Calculated properties

Crystal; Space group; Case; Method; Remark; Result
A-type lanthanum oxide; -; N_O–N_O, charge +2, spin 1, on the O site with 6 La at a mean 2.73 Å and the O site with 4 La at a mean 2.39 Å, about Cs symmetry, nucleus: La with 6 O at 2.32 to 2.83 Å and 2 N at 2.61 to 2.93 Å, 2.93 Å from the atom with the most spin; PBEsol on HSE06 geometries; the isotropic part lacks core polarization; "isotropic ¹³⁹La hyperfine coupling a 3.31 MHz; axial ¹³⁹La hyperfine coupling b (A∥ = a + 2b) 5.08 MHz"
amorphous mixed oxide of indium, gallium and zinc in the atomic proportions 4:1:1; -; "O atom (bonded to 3 In and 1 Zn; 3.49 Å from the defect) at an O vacancy (charge +2; the missing O was bonded to 2 In and 1 Zn; nearest metals In at 2.3 Å, Zn at 2.4 Å, In at 2.6 Å, Zn at 2.9 Å and In at 3.1 Å)"; HSE06 on r²SCAN geometries; "such values missed their lab check; a learned potential made the glass"; quadrupole coupling C_Q of ¹⁷O -0.89 MHz
InMe3 adsorbed on fluorinated rutile GeO2(110), with 5.6 terminal F and 5.6 bridging F per nm²; -; coverage 0.93 per nm², reacted: split into InC2H6 (on F) and CH3F (with F from the surface, unbound), 1 In-C bond opened; rev-vdW-DF2//r²SCAN+rVV10; "not checked against measurements; depends on the slab's thickness; other products may be lower"; reactive adsorption energy from the gas (negative if exothermic) -2.13 eV
Ta₂O₅ in non-crystalline form; -; reaction Ta-O + HCl → Ta-Cl + H-O of one molecule with one Ta-O bond, product structure from scission of a representative 1.87 Å bond in a 135° Ta–O–Ta bridge, target Ta originally bound to 6 O, departing O to 2 Ta; r²SCAN+rVV10; "a learned potential made the glass; other bonds change too; the molecule splits at another bond first; the attacked bond doesn't fully break"; "Bader charge of the attacked Ta 2.95 e; Bader charge of the leaving O -1.29 e; Bader charge of the molecule's Cl -0.63 e; Bader charge of the transferred H 0.67 e"
TiSi₂O₆ in non-crystalline form; -; one NH3 molecule, at one cell's bottleneck, in a ring of 1 Ti, 5 Si and 6 O atoms, centred 1.66 Å from the nearest atom of the undisturbed glass, closest contact H to O 1.76 Å, at the transition state; r²SCAN+rVV10; "a learned potential made the glass; one of the path's saddles is unconfirmed, so the barrier may be too low; a lower path may be missing"; "harmonic wavenumber of the guest with the glass held still (7th highest mode) 760 cm-1; harmonic wavenumber of the guest with the glass held still (8th highest mode) 610 cm-1; harmonic wavenumber of the guest with the glass held still (9th highest mode) 420 cm-1; harmonic wavenumber of the guest with the glass held still (10th highest mode) 390 cm-1; harmonic wavenumber of the guest with the glass held still (11th highest mode) 250 cm-1"
amorphous gallium-zinc oxide (1:2 Ga:Zn); -; "O atom (bonded to 1 Ga and 3 Zn; 3.21 Å from the defect) at interstitial H (charge +1; as a hydroxyl; nearest metals Zn at 2.2 Å, Ga at 2.5 Å, Zn at 2.5 Å, Zn at 2.9 Å and Ga at 3.0 Å)"; HSE06 on r²SCAN geometries; "such values missed their lab check; a learned potential made the glass"; quadrupole coupling C_Q of ¹⁷O -3.55 MHz
the gas-phase dissociative electron attachment e⁻ + Ge(allyl)Me3 → GeMe3 + allyl⁻; -; -; CCSD(T)//ωB97X-D3(BJ); not checked against measurements; thermochemical threshold energy at 0 K 2.41 eV
rhodium aluminide; Pm3̄m; bromine trapped by the rhodium vacancy; PBEsol on rescaled r²SCAN geometries; "not checked against measurements; the small cell strains the interstitial, raising its energy"; "log10 of the vacancies per host atom needed to trap half of the Br (100 °C) -72.1; log10 of the vacancies per host atom needed to trap half of the Br (400 °C) -40.1; log10 of the vacancies per host atom needed to trap half of the Br (800 °C) -25.2"
the aqueous cleavage of the Si-Si bond of Si(OH)3-Si(SiH3)(GeH3)2 (a cluster model of SiGe) by F⁻; -; 3 further explicit waters, etchant at 1 mol/L, associative path; B3LYP-D4/C-PCM; this method missed its lab check; Gibbs energy rise at 25 °C (between the two points that set ωB97M-V's barrier) 53.6 kJ/mol
aqueous Ga-As scission with HBr as the etching species (GaCl₂(H₂O)-AsH₂ cluster for GaAs); -; 3 extra explicit H2O, [preassociated etchant] = 1 M, via initial coordination of the entering group to the metal; r²SCAN-D4/SMD//B3LYP-D4; "this method missed its lab check; the change with temperature is unreliable; the metal has fewer neighbors than in many solids, so may react far more easily than its film; the metal may hold too few waters; ωB97M-V's barriers on metals are below measured ones"; log10 of the Eyring rate per bond in s⁻¹ (80 °C, 1 mol/L of preassociated etchant) 5.7
α-quartz SiO2(0001) with 9.7 geminal silanols per nm², after 6.3 exchanges per nm² of OH for F; -; one impact of a neutral 25 eV Ar atom, incident along the normal, on a line that passes 0.42 Å from F at the top and 1.70 Å from H 0.1 Å below the top, slab at 0 K; r²SCAN molecular dynamics; "not checked against measurements; the total energy wasn't well conserved; one trajectory, not a mean"; "kinetic energy of the reflected Ar 0.42 eV; share of its energy that the reflected Ar keeps 1.7 %"
the reactant complex of the gas-phase protolysis GaF3 + CH3SH → Ga(CH3S)F2 + HF; -; singlet; PBE0-D3(BJ)//ωB97X-D3(BJ); not checked against measurements; enthalpy at 298 K relative to the separated reactants -110.4 kJ/mol
a-SiO₂ on a-InGaZnO₄; -; "O atom (bonded to 1 Ga at 1.89 Å, 1 Zn at 2.07 Å and 1 In at 2.07 Å; 2.8 Å from the defect's centre; 2.5 Å into the amorphous InGaZnO4 from the interface) at an O vacancy with added N (charge -1; at the interface) in a stack"; HSE06; "one small model of the interface; includes a wider rearrangement of the stack"; intrinsic-atomic-orbital (IAO) charge of O (ground state) -0.93 e
layered hexagonal (held flat) AlN with Zn on 8.33% of the cation sites and Zr on 8.33% of the cation sites; -; clamped to the wurtzite phase's (0001) plane at -1% biaxial strain, one quasi-random Al40Zn4Zr4N48 cell; PBEsol; not checked against measurements; "lattice constant a 3.140 Å; lattice constant c 4.596 Å"
zirconium silicate; I4₁/amd; N_O–N_O, charge -1, spin 1/2, about C1 symmetry, nucleus: N with 1 Si at 1.66 Å and 2 Zr at 2.04 to 2.19 Å, part of the defect, 2.76 Å from the atom with the most spin; HSE06; this charge is never the stable one; "principal ¹⁴N hyperfine value (smallest in size) 3.73 MHz; principal ¹⁴N hyperfine value (middle in size) 4.16 MHz; principal ¹⁴N hyperfine value (largest in size) 23.9 MHz; core-polarization part of the isotropic ¹⁴N hyperfine coupling -6.57 MHz"
the reaction Ru(C2H5)Cl3* → RuCl3* + C2H5* on Al/Ru-terminated RuAl(110); -; -; RPBE//rev-vdW-DF2; further bonds break past the saddle; activation barrier from the adsorbed reactant 0.71 eV
germanium; -; V_Ge–P_Ge, lowest-energy configuration for each charge state; HSE06; the spin is unsure; "transition level above the valence band top at a hydrostatic volume change of -1.5% (0/-1) 0.188 eV; transition level above the valence band top at a hydrostatic volume change of +1.5% (0/-1) 0.184 eV; transition level above the valence band top at -2% biaxial strain in the (001) plane in the most favourable orientation (0/-1) 0.237 eV; transition level above the valence band top at +2% biaxial strain in the (001) plane in the most favourable orientation (0/-1) 0.066 eV; transition level above the valence band top at -1% strain under uniaxial stress along [110] in the most favourable orientation (0/-1) 0.207 eV; transition level above the valence band top at +1% strain under uniaxial stress along [110] in the most favourable orientation (0/-1) 0.160 eV"
Re interstitial in a-Ta₃₉Al₁₄N₄₇; -; relaxed from the largest voids, site-averaged; PBEsol on r²SCAN geometries; "the same calculation in r2SCAN missed its lab check; a learned potential made the glass; some hops end in hardly any well; single hops understate the barrier to diffusion"; "barrier of the easiest single hop 1.42 eV; solution energy at the easiest hop's saddle (against bulk Re) 3.50 eV"
aluminum nitride; -; V_N–Sc_Al, charge +3, atom: N with 3 Al at 1.88 to 1.89 Å and 1 Sc at 2.00 Å, 2.0 Å from the defect; PBEsol ΔSCF on r²SCAN geometries; such values missed their lab check; core-level N 1s binding-energy shift (relative to the perfect crystal) 1.04 eV
hydroxylated α-Al2O3(0001), with 15.3 bridging OH per nm²; -; "band of the bend of OH bonded to two Al (the 4th highest in wavenumber of 4 such; one mode per cell) at the reacting site before the step Ru(chd)(CO)3 → Ru(chd)(CO)2* + CO (chd = 1,3-cyclohexadiene), 1.4 nm² cell"; PBEsol; "not checked against measurements; less sure, as it couples to atoms that were held"; infrared intensity (per cell, field normal to the surface) 7.3 km/mol
2H-MoTe2; P63/mmc; interstitial Ta; DD-RSH-CAM; "a lower state may be missing; not converged with the cell's size; spin-orbit coupling matters here, and is left out; less sure for a partly filled d or f shell; this method missed its lab check"; "transition level above valence band (+1/0) 0.28 eV; transition level below conduction band (+1/0) 0.86 eV; transition level above valence band (0/-1) 0.69 eV; transition level below conduction band (0/-1) 0.45 eV"
amorphous indium-zinc oxide (1:3 In:Zn); -; "O atom (bonded to 4 Zn; 3.31 Å from the defect) at interstitial H (charge +1; as a hydroxyl; nearest metals Zn at 2.3 Å, Zn at 2.5 Å, In at 2.6 Å, In at 2.9 Å and Zn at 2.9 Å)"; r²SCAN; "not checked against measurements; a learned potential made the glass; includes a lasting rearrangement of the glass; without the cell's charged background, about 0.2 eV higher per unit of positive charge; with the core hole its sign may differ"; "initial-state O 1s binding-energy shift (relative to its element's mean in the defect-free film) 0.10 eV; initial-state O 1s binding-energy shift (relative to the same atom without the defect) 0.24 eV"
gas-phase dissociative electron attachment e⁻ + YH(tBu)2 → Y(tBu)2 + H⁻; -; -; PBE0-D3(BJ)//ωB97X-D3(BJ); not checked against measurements; thermochemical threshold energy at 0 K 2.33 eV
dangling O bond (O bonded to only one Al) near the amorphous Al₂O₃/single-layer WSe₂ interface; -; within non-crystalline Al₂O₃, 1.2 Å from interface no. 2; HSE06+D3(BJ); "one site in one model; one charge is only metastable; the defect moves or rebonds away from this site; includes a wider rearrangement of the stack; not converged with the cell's size; this method missed its lab check; includes rebonding"; mass-weighted displacement ΔQ between the charge states (+1/-1) 10.0 amu^½ Å